Computed values

Within r2SCAN+rVV10, MgCdHfS4 (Imma) is found to have a computed VBM–CBM gap of 1.24 eV.

SrV4O9 (P4/n) was studied in r2SCAN+U, where its compression modulus equals 55 GPa.

YCo3Al2 (P6222) was studied in r²SCAN, where its mass density equals 5.84 g/cc, its E_hull (compound itself excluded from the hull) equals 83 meV atom⁻¹, its E_coh equals 4.56 eV per atom and its density of states at the Fermi level equals 0.81 per eV per atom.

Be3SiO (C2/c) was studied in HSE06, where its computed VBM–CBM gap equals 0.11 eV.